Computed values

Formula	Space group	Method	Result
CoInTiS₃	P2₁/m, monoclinic	r2SCAN+rVV10	shortest Co–S distance 2.23 angstrom; shortest Ti–S distance 2.38 angstrom; shortest In–S distance 2.86 angstrom
H-phase Ti₂AlN	-	r²SCAN	shortest Ti–N distance 2.08 angstrom; shortest Ti–Al distance 2.82 angstrom
Nb₄Co₅As₅	I4̄, tetragonal	r²SCAN	shortest Nb–Co distance 2.38 angstrom; shortest Co–As distance 2.40 angstrom
Ca₄Al₂Si₂O₁₁	C2, monoclinic	r²SCAN	shortest Si–O distance 1.58 angstrom; shortest Al–O distance 1.84 angstrom; shortest Ca–O distance 2.25 angstrom
usovite-type Ba₂CaCuFe₂F₁₄	-	r2SCAN+U	shortest Cu–F distance 1.87 angstrom; shortest Fe–F distance 1.91 angstrom; shortest Ca–F distance 2.27 angstrom; shortest Ba–F distance 2.67 angstrom
gamma-MnO(OH)	P21/c	r2SCAN+U	shortest O–H distance 1.01 angstrom; shortest Mn–O distance 1.89 angstrom
Li2EuGeS4	I-42m	r²SCAN	shortest Ge–S distance 2.22 angstrom; shortest Li–S distance 2.45 angstrom; shortest Eu–S distance 3.07 angstrom
ZrV3O9	Cc	r2SCAN+U	shortest V–O distance 1.68 angstrom; shortest Zr–O distance 2.07 angstrom
Sr₆Bi₂O₁₁	P1, triclinic	r²SCAN	shortest Bi–O distance 2.02 angstrom; shortest Sr–O distance 2.38 angstrom
AgZnCr4S8	F-43m	r²SCAN	shortest Zn–S distance 2.35 angstrom; shortest Cr–S distance 2.38 angstrom; shortest Ag–S distance 2.42 angstrom
rock-salt ytterbium monoselenide	-	r2SCAN+rVV10	shortest Yb–Se distance 2.89 angstrom
Ho₂Mo₂C₃	C2/m, monoclinic	r²SCAN	shortest Mo–C distance 2.05 angstrom; shortest Ho–C distance 2.43 angstrom
LiMnO₄·3H₂O	P6₃mc, hexagonal	r2SCAN+rVV10	shortest O–H distance 0.97 angstrom; shortest Mn–O distance 1.59 angstrom; shortest Li–O distance 2.08 angstrom
Ta₃Se₄	P6₃/m, hexagonal	r²SCAN	shortest Ta–Se distance 2.59 angstrom
tavorite lithium vanadium fluorophosphate	-	r2SCAN+U	shortest P–O distance 1.52 angstrom; shortest Li–F distance 1.88 angstrom; shortest V–O distance 1.95 angstrom
B2 strontium oxide	-	r²SCAN	shortest Sr–O distance 2.69 angstrom
Sr₅V₃O₁₃	P6₃/m, hexagonal	r²SCAN	shortest V–O distance 1.70 angstrom; shortest Sr–O distance 2.50 angstrom
Ca[B(OH)4]2	P-1	r2SCAN+rVV10	shortest H–O distance 0.96 angstrom; shortest B–O distance 1.44 angstrom; shortest Ca–O distance 2.39 angstrom
Cs2TlTaO4	Imm2	r²SCAN	shortest Ta–O distance 1.84 angstrom; shortest Tl–O distance 2.39 angstrom; shortest Cs–O distance 2.92 angstrom
KZrS₂	R3̄m, rhombohedral	r²SCAN	shortest Zr–S distance 2.63 angstrom; shortest K–S distance 3.09 angstrom
TlSn₂(PO₄)₃	R3̄c, rhombohedral	r²SCAN	shortest P–O distance 1.53 angstrom; shortest Sn–O distance 2.02 angstrom; shortest Tl–O distance 2.88 angstrom
Mg₂Cd₂Te₃Se	C2, monoclinic	r2SCAN+rVV10	shortest Mg–Se distance 2.57 angstrom; shortest Cd–Se distance 2.68 angstrom; shortest Mg–Te distance 2.77 angstrom
BaSrZnWO₆	F4̄3m, cubic	r²SCAN	shortest W–O distance 1.92 angstrom; shortest Zn–O distance 2.10 angstrom; shortest Ba–O distance 2.84 angstrom; shortest Sr–O distance 2.84 angstrom
Bi2MgO4	C2/m	r²SCAN	shortest Mg–O distance 2.04 angstrom; shortest Bi–O distance 2.14 angstrom